- bare TiN(100) surface, reaction Hf(NMe2)4 → C8H23HfN4* + H* (by C-H scission, with the H going to the surface's N; Hf(NMe2)4 = tetrakis(dimethylamido)hafnium), 1.16 nm² supercell: r²SCAN+rVV10 (remark: crowded by its periodic images) H-N distance at the transition state (a bond that the reaction forms) 1.18 Å, C-H distance at the transition state (a bond that the reaction breaks) 1.47 Å, lower bound on the transition state's imaginary frequency 731 cm-1